First-principles data

Formula & Case & Theory & Remark & Result \\
\hline
α-cristobalite SiO2(101) with 4.9 single silanols per nm² & O atom (in C2H6InO3; bonded to 2 O) of the adsorbed product of the step O-InMe2* + O3 → O-InMe(CH2-OOOH)* (earlier: InMe3 binds at O-H and loses Me as CH4), coverage 0.61 per nm² & r²SCAN ΔSCF on r²SCAN+rVV10 geometries & its lab check passed, but had no case like this; the product may have lower forms; less sure, as electrons probably drifted into a level that the hole pulls down & O 1s XPS binding energy referred to the vacuum level of the surface before adsorption and calibrated to a single measured peak 540.25 eV; O 1s binding energy shift relative to the substrate peak 2.28 eV; O 1s XPS shift due to final-state effects, measured from the substrate's own peak -0.80 eV \\
pristine (0001) facet of α-phase Al₂O₃ & surface O atom (bonded to 5 Al; 2.2 Å below the adsorbate-free surface's top heavy atom) beside reacted Ta(NMe2)5 (split into C8H24N4Ta (on Al and O) and C2H6N (on Al)), adsorption density 0.73 nm⁻² & r²SCAN ΔSCF on r²SCAN+rVV10 geometries & its lab check passed, but had no case like this; other products may be lower & O 1s XPS binding energy referred to the vacuum level of the surface before adsorption and calibrated to a single measured peak 535.54 eV; O 1s binding energy shift relative to the substrate peak 0.20 eV; initial-state contribution to the substrate-referenced oxygen 1s binding-energy shift 0.31 eV; O 1s XPS shift due to final-state effects, measured from the substrate's own peak -0.11 eV \\
hydroxylated monoclinic HfO2(001), with 7.6 bridging OH per nm² & surface O atom (bonded to 2 Hf, and to Hf of the adsorbate; 0.2 Å below the adsorbate-free surface's top heavy atom) beside the adsorbed product of the step O-H* + HfCl4 → O-HfCl3* + HCl, coverage 0.95 per nm² & PBEsol ΔSCF on r²SCAN+rVV10 geometries & its lab check passed, but had no case like this; the product may have lower forms & O 1s XPS binding energy referred to the vacuum level of the surface before adsorption and calibrated to a single measured peak 535.57 eV; O 1s binding energy shift relative to the substrate peak 0.16 eV \\
bare Mo(110) & O atom (bonded to C, and to 2 Mo of the surface) of intact adsorbed CO, coverage 0.89 per nm² & PBEsol ΔSCF on r²SCAN+rVV10 geometries & - & O 1s binding energy (referenced to the Fermi level, calibrated to one measured line) 531.82 eV \\
clean monoclinic ZrO₂(1̄11) slab & surface O atom (bonded to 3 Zr; 2.5 Å below the surface's top heavy atom; one of 3 alike) & HSE06 ΔSCF on r²SCAN+rVV10 geometries & its lab check passed, but had no case like this & binding energy Eb of the oxygen 1s level with respect to the vacuum level on a scale anchored to one measured peak 534.97 eV; O 1s binding energy shift relative to the substrate peak -0.21 eV \\
Si0.5Ge0.5(100), with OH on each dimer's Si and H on its Ge, on alternate sides of the row & O atom (bonded to 2 Si of the surface; accepting an H bond from O) of reacted H2O2 (split into O (on Si), OH (on Si) and H2O (with OH from the slab, with no bond to the surface)), coverage 0.82 per nm² & HSE06 ΔSCF on r²SCAN+rVV10 geometries & one random arrangement of the alloy; other products may be lower & O 1s XPS binding energy referred to the vacuum level of the surface before adsorption and calibrated to a single measured peak 535.78 eV \\
bare Cu(111) & O atom (bonded to C, and to 2 Cu of the surface) of intact adsorbed HCHO, coverage 1.14 per nm² & RPBE ΔSCF on r²SCAN+rVV10 geometries & - & O 1s binding energy (referenced to the Fermi level, calibrated to one measured line) 530.42 eV \\
OH-terminated amorphous InGaZnO₄ (6.9 OH nm⁻²) & surface O atom (bonded to H and In, and to Ga of the adsorbate; donating an H bond to O; 0.1 Å above the adsorbate-free surface's top heavy atom) beside reacted GaCl3 (split into Cl2Ga (on O) and Cl (on Zn)), adsorption density 0.86 nm⁻² & PBEsol ΔSCF on r²SCAN+rVV10 geometries & its lab check passed, but had no case like this; one small patch, and a learned potential made the glass; the surface is metastable, as it has a lower form; other products may be lower & O 1s XPS binding energy referred to the vacuum level of the surface before adsorption and calibrated to a single measured peak 537.27 eV; O 1s binding energy shift relative to the substrate peak 2.62 eV \\
O(2×2)/Ru(0001) surface with hcp-site O at 1/4 ML coverage & surface O atom (bonded to 3 Ru, and to Al of the adsorbate; 0.1 Å above the adsorbate-free surface's top heavy atom) beside intact adsorbed AlMe3, adsorption density 0.99 nm⁻² & r²SCAN ΔSCF on r²SCAN+rVV10 geometries & its lab check passed, but had no case like this; partly dissociated, with a bond stretched by over 18%; at best metastable, as a reacted form is lower & O 1s binding energy (referenced to the Fermi level, calibrated to one measured line) 530.66 eV \\
a-HfO₂ and a-SiO₂ between two TiN(001) electrodes (+1.7 O/nm²) & O atom (bonded to 1 Si at 1.59 Å and 1 Ti at 1.85 Å with an angle of 157°; 2.0 Å into the amorphous SiO2 from the electrode's outer plane) in a stack & PBEsol ΔSCF on r²SCAN geometries & atoms' shifts narrowly missed their lab check; one small model of the interface; the oxide's binding energies are probably too high & O 1s binding energy relative to the Fermi level, calibrated to one measured line 530.58 eV \\